Calculations on CaSn₃Se₃S (Pm-3m) with DFT (PBEsol) (remark: doubtful: the cell and its end members may not have kept one structure) yield a mixing enthalpy with respect to Pm-3m CaSn₃Se₄ and Pm-3m CaSn₃S₄ of 16.05 meV/atom.